Simulation summary

Within optB88-vdW, Ca4La4IrRu (I4/mmm) (remark: doubtful: the cell and its end members may not have kept one structure) is found to have a formation energy referenced to the P4/mmm phases of Ca$_2$La$_2$Ru and Ca$_2$La$_2$Ir of 5.244 meV/atom.